1. CaCl6Mg2, 2D sheet: PBEsol+D3 VBM depth below vacuum 8.42 eV
2. Sb2SnTe4, 2D sheet, biaxial in-plane strain ε = +0.75%: DFT-r2SCAN VBM depth below vacuum 5.09 eV
3. PtSe6Zr2, 2D sheet: DFT (LDA) VBM depth below vacuum 5.43 eV
4. AlN2P, 2D sheet: DFT-r2SCAN VBM depth below vacuum 6.24 eV